Simulation summary

W3GeSi5 [#107], (110) facet, 9.1 Å thick layer; PBEsol; mean density of states in a window of roughly ±0.2 eV centred on EF: 0.487 states/eV per atom
RuCoNi2 [#187], (11-20) facet, 6.4 Å thick layer; HISS (remark: doubtful: the run may have ended in a false, metastable or unconverged electronic or spin state); mean density of states in a window of roughly ±0.2 eV centred on EF: 0.250 states/eV per atom; spin polarization around the Fermi energy: 24.88 %; maximum site-projected spin moment: 2.268 μB
LaYAgCu [#216], (110) facet, 12.7 Å thick layer; MS-PBEl; mean density of states in a window of roughly ±0.2 eV centred on EF: 0.878 states/eV per atom
Pt2PdSi4 [R-3m]; HSE06; mean density of states in a window of roughly ±0.2 eV centred on EF: 0.258 states/eV per atom
TiNbSe [#129], two-dimensional structure, 1 ML; r²SCAN+rVV10; mean density of states in a window of roughly ±0.2 eV centred on EF: 0.573 states/eV per atom
FeIr2Rh, (100) film, about 8 Å thick ({110} on the underlying tetragonal axes), with Co for the outermost Fe; HSE06; mean density of states in a window of roughly ±0.2 eV centred on EF: 0.524 states/eV per atom; spin polarization around the Fermi energy: -9.65 %; maximum site-projected spin moment: 3.598 μB
ZrNiAl [#189]; PBEsol; mean density of states in a window of roughly ±0.2 eV centred on EF: 0.531 states/eV per atom
AgCu4Al3 [#156]; PBEsol; mean density of states in a window of roughly ±0.2 eV centred on EF: 0.288 states/eV per atom